Calculated properties

HSE06 run on β-Ga2O3 (C2/m), vanadium (V, which isn't a vacancy) on Ga's site, charge +1, spin 1/2, on the Ga site with 6 O at a mean 2.00 Å, about Cs symmetry, nucleus: Ga with 6 O at 1.93 to 2.08 Å, 3.07 Å from the atom with the most spin, mean of 2 alike finished: ⁶⁹Ga quadrupolar coupling constant C_Q = 15.3 MHz, asymmetry of the EFG tensor = 0.33, integrated spin magnetization in the atom's Voronoi volume = 0.006 electrons, integrated s spin density inside the atomic PAW sphere = 0.004 electrons, p-orbital spin population in the atom's PAW sphere = 0.003 electrons, d contribution to the site's PAW-sphere spin magnetisation = 0.001 electrons
transition-state theory on r2SCAN+rVV10 run on In_1 on clean GaN(101̄0) (remark: this method missed its lab check on barriers; the search for paths was incomplete; a saddle lies slightly off the traced path; a lower route may have been missed; the prefactor is assumed, and may be tenfold off) finished: rate constant k_hop(25 °C) per path, easiest direction = 2.4e+07 s⁻¹, rate constant k_hop(100 °C) per path, easiest direction = 3.7e+08 s⁻¹, rate constant k_hop(250 °C) per path, easiest direction = 9e+09 s⁻¹, rate constant k_hop(400 °C) per path, easiest direction = 5.6e+10 s⁻¹
transition-state theory with Eckart tunneling on r2SCAN-D4//ωB97X-D3(BJ) run on ligand redistribution HfCl₄(g) + BBr₃(g) → HfBrCl₃(g) + BBr₂Cl(g) (remark: not checked against measurements) finished: log₁₀ of the rate coefficient in cm³ molecule⁻¹ s⁻¹ at 100 °C in the high-pressure limit = -17.0, log₁₀ of the rate coefficient in cm³ molecule⁻¹ s⁻¹ at 200 °C in the high-pressure limit = -16.6, log₁₀ of the rate coefficient in cm³ molecule⁻¹ s⁻¹ at 300 °C in the high-pressure limit = -16.3, log₁₀ of the rate coefficient in cm³ molecule⁻¹ s⁻¹ at 400 °C in the high-pressure limit = -16.1
r2SCAN+rVV10//rev-vdW-DF2 run on reaction 9 Cu(dmap)2(g) + 15 [AlH(CH3)2]2(g) → Cu9Al4(s) + 18 Al(dmap)(CH3)2(g) + 8 Al(CH3)3(g) + 15 H2(g), dmap: 1-dimethylamino-2-propoxide (remark: this method missed its lab check, putting depositions too far uphill) finished: ZPE-uncorrected reaction energy (electronic energies only) = -35.75 eV, ΔG at 200 °C with each gas at 1 bar = -46.19 eV, ΔG at 300 °C with each gas at 1 bar = -48.22 eV, ΔG at 400 °C with each gas at 1 bar = -50.28 eV
r2SCAN run on niobium trialuminide (NbAl₃) (I4/mmm, No. 139), D0₂₂ lattice under equibiaxial tension in (001), out-of-plane stress relaxed finished: out-of-plane strain at 0.8% biaxial strain = -0.3 %, out-of-plane strain at 2% biaxial strain = -0.7 %, out-of-plane strain at 4% biaxial strain = -1.4 %, out-of-plane strain at 6% biaxial strain = -2.2 %, out-of-plane strain at 8% biaxial strain = -3.1 %, out-of-plane strain at 10% biaxial strain = -4.0 %
r2SCAN with a full core hole run on amorphous oxide of In and Ga in the atomic ratio 2:1, mean spectrum of 64 random O atoms, non-defective, convolved with a 1 eV broadening function, energies calibrated using the peak observed for ZnO (remark: such values missed their lab check; a learned potential made the glass) finished: O K-edge onset energy (σ = 0.25 Mb) = 531.83 eV, centre of gravity of the oxygen K-edge X-ray absorption spectrum over 528–548 eV = 538.42 eV, O K-edge XAS peak position (1st of 2 peaks) = 533.8 eV, energy position of oxygen K-edge XANES peak 2 of 2 = 538.4 eV
HSE06 on r2SCAN geometries run on amorphous InGaZnO_x (In/Ga/Zn molar ratio 1/3/2), O atom (bonded to 2 Ga and 1 Zn; 2.94 Å from the defect) at an O vacancy (charge +2; the missing O was bonded to 1 In and 2 Ga; nearest metals In at 2.2 Å, Ga at 2.4 Å, Ga at 2.8 Å, Ga at 2.9 Å and Zn at 3.0 Å) (remark: such values missed their lab check; a learned potential made the glass) finished: oxygen-17 quadrupolar coupling C_Q = 5.65 MHz
r2SCAN run on amorphous InGaZnO_x (In/Ga/Zn molar ratio 2/1/3), O atom (bonded to 1 In and 2 Zn; 3.66 Å from the defect) at interstitial H (charge +1; as a hydroxyl; nearest metals Zn at 2.6 Å, Ga at 2.8 Å, In at 2.8 Å, In at 2.8 Å and Ga at 2.9 Å) (remark: such values missed their lab check; a learned potential made the glass; includes a lasting rearrangement of the glass) finished: oxygen-17 quadrupolar coupling C_Q = 5.12 MHz, asymmetry η_Q of the quadrupole coupling tensor = 0.50
r2SCAN+rVV10 run on Au₁ on 1.5% biaxially strained (tensile) monolayer MoS₂ finished: nearest S neighbor distance at the minimum-energy binding site = 2.30 angstrom, z_ad − z_top(clean) at the lowest-energy site = 2.27 angstrom, Bader charge q in the most favorable site = -0.05 e, abs(m_s) of the adatom from Hirshfeld partitioning, lowest-energy adsorption site = 0.64 Bohr magnetons
transition-state theory on PBEsol run on lone Sn adatom at a step of Rh(100) whose edge runs along a close-packed row (remark: the same calculation in r2SCAN+rVV10 missed its lab check on barriers) finished: per-path rate constant for interlayer hopping down the step at 25 °C = 4.8e-07 s⁻¹, per-path rate constant for interlayer hopping down the step at 100 °C = 0.0028 s⁻¹, per-path rate constant for interlayer hopping down the step at 250 °C = 55 s⁻¹, per-path rate constant for interlayer hopping down the step at 400 °C = 13000 s⁻¹
r2SCAN run on amorphous Ga-Zn oxide (Ga:Zn = 1:1), Ga atom (bonded to 4 O; 3.29 Å from the defect) at interstitial H (charge -1; as H on metal; nearest metals Zn at 1.6 Å, Zn at 2.2 Å, Zn at 2.4 Å, Zn at 2.8 Å and Ga at 2.8 Å) (remark: such values missed their lab check; a learned potential made the glass; usually not the lowest form at this charge; includes a lasting rearrangement of the glass) finished: NQCC C_Q for Ga-71 = -16.9 MHz, asymmetry η_Q of the quadrupole coupling tensor = 0.45
RPBE//rev-vdW-DF2 run on reaction Ru(CH2CHCH2)2(cod)* + O* → Ru(CH2CHCH2)(CH2CCH2)(cod)* + OH* on Ru(0001) precovered with 7.5 O per nm², 1.59 nm² cell, cod: 1,5-cyclooctadiene finished: reaction barrier referenced to the separately adsorbed reactants = 1.65 eV